Computed values

## gas-phase dissociation AcOnBu⁺ (rearranged) → CH3CH2CH2CH2OCO⁺ + CH3, parent molecule: butyl acetate
ωB97M-V//ωB97X-D3(BJ) results
remark: not checked against measurements
dissociation energy at 0 K: 1.94 eV

## gas-phase reaction P(tBu)3 → PH(tBu)2 + Me2C=CH2
CCSD(T)//PBE0-D3(BJ) results
remark: not checked against measurements
reaction enthalpy at 298 K: 39.3 kJ/mol

## monoclinic ZrO₂ (space group P2₁/c, monoclinic), V_O, fourfold O site, charge +2, no free-carrier scattering, averaged over directions
PBEsol (partly with r2SCAN force constants) + T-matrix and Boltzmann transport results
remark: the same calculation in r2SCAN missed its lab check on dopants that give free carriers; the defect's scattering is probably a little low; the host's anharmonic force constants fit less well than usual; a lower structure may have been missed; this charge state may not be the stable one
threshold defect concentration (lowering the lattice thermal conductivity at 300 K by 10%): 5.1e+19 cm⁻³
threshold defect concentration (lowering the lattice thermal conductivity at 300 K by 50%): 8.7e+20 cm⁻³

## Ru(0001) (clean) vs. a-SiO₂ (4.1 OH nm⁻²), initial uptake of RuO4 after the inhibitor 2,2,6,6-tetramethyl-3,5-heptanedione (enol) (100 Pa; a layer with a one-molecule gap in each cell wherever it stays), precursor at 10 Pa
transition-state theory on rev-vdW-DF2//r2SCAN+rVV10 (no better than guessing on published processes) results
remark: this method missed its lab check on sticking probabilities; first steps on ideal surfaces, not a film's selectivity; one patch of a glass that a learned potential made; the limits are for a further step that takes 1 s or no time; the slab has a lower form; this approach missed its lab check on selectivity; uptake on Ru(0001) is rough; uptake on SiO2 is rough
lower limit of log10 of the uptake rate on Ru(0001) over that on SiO2 (150 °C): 12.2
lower limit of log10 of the uptake rate on Ru(0001) over that on SiO2 (250 °C): 10.7
lower limit of log10 of the uptake rate on Ru(0001) over that on SiO2 (350 °C): 9.6
upper limit of log10 of the uptake rate on Ru(0001) over that on SiO2 (150 °C): 24.7
upper limit of log10 of the uptake rate on Ru(0001) over that on SiO2 (250 °C): 23.1
upper limit of log10 of the uptake rate on Ru(0001) over that on SiO2 (350 °C): 21.9

## gas-phase dissociative electron attachment e⁻ + MgCp(NCO) → MgCp + NCO⁻
B2GP-PLYP-D3(BJ)//ωB97X-D3(BJ) results
remark: not checked against measurements
thermochemical threshold energy at 0 K: 1.38 eV

## the gas-phase dissociative ionization e⁻ + Al(tBu)3 → Al(tBu)2⁺ + tBu + 2 e⁻
ωB97M-V//ωB97X-D3(BJ) results
remark: not checked against measurements
thermochemical threshold energy at 0 K: 8.65 eV

## Mg3Cd (space group P63/mmc), r2SCAN structure
LAK results
mean Fermi velocity: 10.7 ×10⁵ m/s

## second transition state in the aqueous cleavage of the Si-N bond of Si(NH2)(OH)2-NHSiH3 (a cluster model of silicon nitride) by F⁻, 3 further explicit waters, etchant at 1 mol/L, associative path; at this point: H transfer
ωB97M-V/SMD//B3LYP-D4 results
Si-N Wiberg bond order (bond to the leaving group): 0.49
intrinsic atomic orbital charge on the central Si: 1.83 e
intrinsic atomic orbital charge on the leaving N: -1.04 e

## Si₀.₅Ge₀.₅(001)-(2×1) with all other surface sites capped by H, band of the symmetric Si-H stretch of SiH3 bonded to Si (2 modes per cell) at the reacting site after the step Si2H6(g) → SiH3* + SiH3* (at the two atoms of one dimer (bare Si and bare Si)), 2.5 nm² cell
r2SCAN+rVV10 results
remark: not checked against measurements; this method's intensities are noisy on Si and Ge, and weak ones by twofold or more; the product may have lower forms
infrared intensity (per cell, field normal to the surface): 37 km/mol

## Ga-substituted 4H-SiC (P63mc, dopant concentration 3.8×10²⁰ cm⁻³, 0.781% of Si positions), periodic array of neutral dopants, site beside 4 C (hexagonal), at the undoped r2SCAN lattice, site symmetry 3m, no spin-orbit coupling
r2SCAN meta-GGA results
remark: the same calculation in HSE06 missed its lab check; another form is close in energy, and other methods may prefer it
calculated change in the band gap (undoped host with as many holes in jellium): 0.010 eV
optical effective mass (undoped host with as many holes in jellium): 1.19 m_e
unscreened plasma energy (undoped host with as many holes in jellium): 0.662 eV

## Al3Sc (space group Pm-3m), Fe on Al's site at the coherent twin boundary on (111)
r2SCAN meta-GGA results
remark: not checked against measurements
segregation energy (on the site nearest the fault plane, negative if bound): -0.080 eV
change in the fault energy per 1% of sites (estimated for a dilute random solution): -0.9 mJ/m²

## single gas-phase pair of neutral Ru and Ir atoms, lowest electronic state found, spin-unrestricted
scalar-relativistic LDA results
remark: unlike r2SCAN's
net number of unpaired spins (0.7 Å apart): 3

## hydroxylated m-HfO₂(1̄11) with terminal and bridging OH coverages of 2.3 and 2.3 nm⁻², respectively, etch step *Hf + *OH + HF(g) → *Hf-F + H2O(g) (HF turning OH into H2O), 1.31 nm² cell
r2SCAN+rVV10 results
remark: not checked against measurements; a barrierless path may exist; a higher saddle may lie on the way; a lower path may exist; the saddle covers only a later part of the step
activation barrier (from the start of the path): 0.07 eV
transition-state energy (relative to the separated reactants): -1.54 eV

## bare W(110), tetrakis(dimethylamido)hafnium adsorbed on a full inhibitor layer of isopropanol (bound by iPrOH → C3H7O* + ½ H2; 4.0 per nm²), less one molecule per cell,, 1.48 nm² cell
r2SCAN+rVV10 results
remark: not checked against measurements
molecular adsorption energy (negative if bound): -0.72 eV

## gas-phase dissociative electron attachment e⁻ + SiH3(NEt2) → SiH2(NEt2)⁻ + H
PBE0-D3(BJ)//ωB97X-D3(BJ) results
remark: not checked against measurements
thermochemical threshold energy at 0 K: 2.56 eV

## Si2H6 adsorbed on bare NiAl(110), coverage 1.08 per nm², intact
r2SCAN+rVV10 results
remark: partly dissociated, with a bond stretched by over 18%
shortest bond from adsorbate Si to surface Ni: 2.28 Å
shortest bond from adsorbate H to surface Ni: 1.55 Å
largest change in Si-Si bond length on adsorption: 0.549 Å
largest change in Si-H bond length on adsorption: 0.223 Å